Calculated properties

compound; space group; system; theory; result
MnP-type VAs; Pnma; +3% biaxial strain in the (010) plane; PBE; "longest distance from V to its first shell of neighbours 3.140 Å; strain normal to the (010) plane -2.876 %"
GaVS4; Cmcm; -; PBEsol; longest distance from V to its first shell of neighbours 2.222 Å
VCuO4; Imma; -; r2SCAN; longest distance from V to its first shell of neighbours 1.674 Å
TaV2W3; Cmmm; uniaxial [100] strain of +0.75%; LDA; "longest distance from V to its first shell of neighbours 3.124 Å; mean transverse strain -0.260 %"
VW2NbS8; Pmm2; -1.5% biaxial strain in the (010) plane; PBE+D3(BJ); "longest distance from V to its first shell of neighbours 2.366 Å; strain normal to the (010) plane 0.388 %"
Hf3VS8; P2/m; uniaxial [010] strain of +1%; PBE+D3(BJ); "longest distance from V to its first shell of neighbours 2.425 Å; mean transverse strain -0.195 %"
V2NbMoO8; Cmmm; -; PBEsol; longest distance from V to its first shell of neighbours 1.957 Å
LaYV2O6; Pmn21; -; PBEsol; longest distance from V to its first shell of neighbours 2.008 Å
YVCoAu; Amm2; under 5 GPa pressure; PBE; "longest distance from V to its first shell of neighbours 2.270 Å; change in volume -5.687 %"
W3VS8; Pmm2; +1.6% uniaxial strain along [100]; PBE+D3(BJ); "longest distance from V to its first shell of neighbours 2.359 Å; mean transverse strain -0.271 %"
Ti3VSi2Ge2; Pmmm; (001) plane strained biaxially by +0.8%; r2SCAN; longest distance from V to its first shell of neighbours 2.892 Å
beta-Mn2V2O7; -; uniaxial [010] strain of +2.4%; PBE; "longest distance from V to its first shell of neighbours 1.806 Å; mean transverse strain -0.856 %"
Ti3Nb2VN6; Amm2; (001) plane strained biaxially by -1.5%; r2SCAN; "longest distance from V to its first shell of neighbours 2.090 Å; strain normal to the (001) plane 0.863 %"
V12AlSn3; Pmmm; at 5 GPa; r2SCAN; "longest distance from V to its first shell of neighbours 3.038 Å; change in volume -2.699 %"
TaVSe5; Pm; (001) plane strained biaxially by +2%; PBE+D3(BJ); "longest distance from V to its first shell of neighbours 2.349 Å; strain normal to the (001) plane -0.487 %"
HfVO4; Cmmm; uniaxial [001] strain of +1.5%; PBEsol; "longest distance from V to its first shell of neighbours 1.975 Å; mean transverse strain -0.556 %"
V2GeO4F2; Pnma; (100) plane strained biaxially by +2%; r2SCAN; "longest distance from V to its first shell of neighbours 2.032 Å; strain normal to the (100) plane -2.683 %"
VSnS4; Cmmm; under 1 GPa pressure; PBEsol; "longest distance from V to its first shell of neighbours 2.349 Å; change in volume -1.114 %"
VWN2; Pmm2; (001) plane strained biaxially by +2.4%; PBEsol; "longest distance from V to its first shell of neighbours 2.146 Å; strain normal to the (001) plane -1.232 %"
VNbO4; Cmmm; uniaxial [010] strain of +1%; PBE; "longest distance from V to its first shell of neighbours 2.046 Å; mean transverse strain -0.165 %"
Sc2TaVAl2As2; Pm; at 1.5 GPa; PBEsol; "longest distance from V to its first shell of neighbours 2.875 Å; change in volume -1.203 %"
MnVO4; Cmmm; (001) plane strained biaxially by -1%; PBE; "longest distance from V to its first shell of neighbours 1.914 Å; strain normal to the (001) plane 0.831 %"
V3Mn3Sn2; Pm; at 2.5 GPa; PBEsol; "longest distance from V to its first shell of neighbours 3.093 Å; change in volume -1.749 %"
MoV3O8; C2/m; (001) plane strained biaxially by +0.75%; r2SCAN; "longest distance from V to its first shell of neighbours 1.988 Å; strain normal to the (001) plane -0.904 %"